Simulation summary

According to MACE-MPA-0 (machine-learned potential), Cr2MoFe in R-3m has a compression modulus of 216 GPa.

At the PBEsol level, C₄Hf₃V in #221 shows a compression modulus of 259 GPa.

At the PET-OMat-S (machine-learned potential) level, AgGaSSe₂Zn in #1 shows a compression modulus of 54 GPa.

According to rVV10, CuMnSe₂ in #115 has a compression modulus of 30 GPa.